Calculated properties

Ba7LaCu4(CO4)(AsO4)7 [Pm] / r2SCAN+U / heat of formation -2.1 eV atom⁻¹
LiMg4GaO6 [Cmmm] / r2SCAN+rVV10 / heat of formation -2.7 eV atom⁻¹
KLa2AuO5 [P4/mbm] / r²SCAN / heat of formation -2.5 eV atom⁻¹
NdRu2P2 [I4/mmm] / r²SCAN / heat of formation -1.1 eV atom⁻¹
RhBiSb [P21/c] / r²SCAN / heat of formation -0.4 eV atom⁻¹
Mo3Ir3Pt [P63/m] / r2SCAN+rVV10 / heat of formation -0.3 eV atom⁻¹
BiNb2S4 [R-3m] / r2SCAN+rVV10 / heat of formation -1.1 eV atom⁻¹
K3NaCaCl6 [R-3c] / r²SCAN / heat of formation -2.4 eV atom⁻¹
Tc3Sb3As4 [Im-3m] / r2SCAN+rVV10 / heat of formation -0.2 eV atom⁻¹
TlCo3S5 [C2/m] / r2SCAN+rVV10 / heat of formation -0.5 eV atom⁻¹
ScGaO3 [P63/mmc] / HSE / heat of formation -2.8 eV atom⁻¹
Mg4(CN2)N2 [P212121] / HSE / heat of formation -0.7 eV atom⁻¹
Mo3NiPt2 [Cmmm] / r²SCAN / heat of formation -0.2 eV atom⁻¹
TlMg6AlSn8(BO3)16 [R-3] / r²SCAN / heat of formation -2.4 eV atom⁻¹
Ba7CrNb16O48 [Pm] / r2SCANh / heat of formation -3.1 eV atom⁻¹
Pd2InAl [P4/mmm] / r²SCAN / heat of formation -0.7 eV atom⁻¹
Ti2Co3Ni3 [Pmmm] / r²SCAN / heat of formation -0.3 eV atom⁻¹
Ti9Ta3Pd16 [P4/mmm] / r²SCAN / heat of formation -0.5 eV atom⁻¹
HgCd4O5 [I4/m] / r²SCAN / heat of formation -1.1 eV atom⁻¹
Pb3LaMo4O15N [P1] / r2SCAN+rVV10 / heat of formation -2.1 eV atom⁻¹
MnP-type ZrTe / r2SCAN+rVV10 / heat of formation -1.0 eV atom⁻¹
Zr25Te48 [P-31m] / r²SCAN / heat of formation -1.1 eV atom⁻¹
Ta3Fe4AlSb2 [Imm2] / r²SCAN / heat of formation -0.1 eV atom⁻¹
Mg31SnTe24S8 [Cmm2] / HSEsol / heat of formation -1.1 eV atom⁻¹